We ran G₀W₀@r2SCAN on PtZn₄ [I4/m] and found that its G0W0 quasiparticle lifetime of electrons 2 eV above the Fermi level is 15.8 fs, its G0W0 electron inelastic scattering length at 2 eV is 16.3 nm, its G0W0 electron inelastic scattering length at 5 eV is 4.0 nm, its τ_h at 2 eV (G₀W₀) is 13.2 fs and its hole λ_inel (2 eV, G₀W₀) is 9.3 nm. We ran G₀W₀@r2SCAN on Mg2Os4Si5 [Ibam] (start: r²SCAN) and found that its G0W0 quasiparticle lifetime of electrons 2 eV above the Fermi level is 8.6 fs, its G0W0 electron inelastic scattering length at 2 eV is 2.7 nm, its τ_h at 2 eV (G₀W₀) is 7.3 fs, its hole λ_inel (2 eV, G₀W₀) is 1.6 nm and its G0W0 electron inelastic scattering length at 5 eV is 1.2 nm. We ran G₀W₀@r2SCAN on MgAu₄Zn₃ [R3̄m] (start: r²SCAN) and found that its G0W0 quasiparticle lifetime of electrons 2 eV above the Fermi level is 21.0 fs, its G0W0 electron inelastic scattering length at 2 eV is 25.9 nm, its τ_h at 2 eV (G₀W₀) is 14.6 fs, its hole λ_inel (2 eV, G₀W₀) is 15.1 nm and its G0W0 electron inelastic scattering length at 5 eV is 4.5 nm. We ran G₀W₀@r2SCAN on AuZn₂ [Pnma] (start: r²SCAN) and found that its G0W0 quasiparticle lifetime of electrons 2 eV above the Fermi level is 21.9 fs, its G0W0 electron inelastic scattering length at 2 eV is 20.0 nm, its τ_h at 2 eV (G₀W₀) is 12.7 fs, its hole λ_inel (2 eV, G₀W₀) is 12.8 nm and its G0W0 electron inelastic scattering length at 5 eV is 4.3 nm.